{"formula": "α-quartz silicon dioxide", "case": "Cu_i–C_Si pair, charge 0, spin 1/2, about C2 symmetry, nucleus: C with 2 O at 1.28 Å and 1 Cu at 1.91 Å, part of the defect, 1.91 Å from the atom with the most spin", "xc": "PBEsol on HSE06 geometries", "carbon-13 contact hyperfine coupling [MHz]": 386, "axial component b of the carbon-13 hyperfine tensor (A∥ = a + 2b) [MHz]": 17.6, "atomic spin population (Voronoi partitioning) [electrons]": 0.206}
{"formula": "Ga-Zn-O in the amorphous phase (Ga:Zn at. ratio 5:1)", "case": "Ga atom (neighbours O at 1.84, 1.93, 2.10, 2.15 and 2.26 Å; H at 1.68 Å; nearest metal Ga at 2.93 Å; 1.68 Å from the defect) at interstitial H (charge -1; as H on metal; nearest metals Ga at 1.7 Å, Ga at 2.0 Å, Ga at 2.2 Å, Ga at 2.7 Å and Ga at 2.9 Å)", "xc": "r2SCAN", "remark": "not checked against measurements; a learned potential made the glass; usually not the lowest form at this charge; without the cell's charged background, about 0.2 eV higher per unit of positive charge; with the core hole its sign may differ", "initial-state chemical shift of the Ga 1s binding energy from its mean in the defect-free film [eV]": -0.15, "initial-state chemical shift of the Ga 1s XPS binding energy from the same atom's defect-free value [eV]": -0.13}
{"formula": "single gas-phase pair of neutral Cl and Pt atoms", "case": "lowest-energy state found, with respect to the isolated atoms", "xc": "scalar-relativistic ωB97M-V", "remark": "not checked against measurements", "potential energy of interaction with the atoms 0.3 Å apart [eV]": 7715.6, "potential energy of interaction with the atoms 0.35 Å apart [eV]": 5179.4, "potential energy of interaction with the atoms 0.4 Å apart [eV]": 3587.7, "potential energy of interaction with the atoms 0.45 Å apart [eV]": 2534.4, "potential energy of interaction with the atoms 0.5 Å apart [eV]": 1830.1, "potential energy of interaction with the atoms 0.6 Å apart [eV]": 1019.7}
{"formula": "Ru (0001), bare", "case": "reaction [C3H9OSi]* + Hf(NMe2)4 → NMe2* + [C3H9OSi]Hf(NMe2)3* (Hf(NMe2)4 = tetrakis(dimethylamido)hafnium) at a full inhibitor layer of methoxytrimethylsilane (bound by SiMe3(OMe) → SiC4H11O* + ½ H2; 2.5 per nm²), 1.57 nm² surface unit cell, gas-phase pressure of 10 Pa", "xc": "transition-state theory on optB88-vdW//r2SCAN+rVV10", "remark": "not checked against measurements; from a constrained structure, not a true saddle; the product can fall back, so it assumes a further step that takes 1 s; with estimated vibrations", "log₁₀ of the net reaction rate per surface site (s⁻¹) at 150 °C, side reactions ignored": -21.1, "log₁₀ of the net reaction rate per surface site (s⁻¹) at 250 °C, side reactions ignored": -20.9, "log₁₀ of the net reaction rate per surface site (s⁻¹) at 350 °C, side reactions ignored": -20.7}